DFT results

Mg(OH)2·H2O (Pc); r2SCAN+rVV10; magnetization M 0.00 μB/atom
TiTc2O6 (P4_2/mnm); r2SCAN linear response; magnon band width W_mag (linear-response method) 81 meV; magnon velocity from linear response 26.9 km/s
K4Ru2TaNbO12 (P4/mmm); r2SCAN+rVV10; E_f -2.18 eV per atom
La3SiCl3 (Pm-3m), non-spin-polarized; r2SCAN meta-GGA; E_f -1.93 eV per atom
Cr2OF5 (C2); r2SCAN+U; E_f -2.74 eV per atom
LaBi2 (I4/mmm); r2SCAN+rVV10; magnetization M 0.00 μB/atom
Rb8Gd2O7 (P2_1/c); r2SCAN meta-GGA; E_f -1.91 eV per atom
Y3Bi4O8Cl5 (P4mm); r2SCAN meta-GGA; electronic contribution to the dielectric constant from r2SCAN 4.96
Na2CoMnO4 (Imma); r2SCAN meta-GGA; computed smallest direct gap 0.47 eV
BaCaTa2O6 (P4/mmm); r2SCAN meta-GGA; rigidity modulus 81 GPa; Young's modulus 213 GPa
RbCu2F5 (C2/c); a study of an altermagnet's splitting in HSE06 (with r2SCAN+rVV10's k-mesh correction); mean altermagnetic spin-splitting energy calculated with the HSE06 hybrid functional 0.069 eV
CsAgS (P2_13); r2SCAN meta-GGA; computed band gap Eg 1.53 eV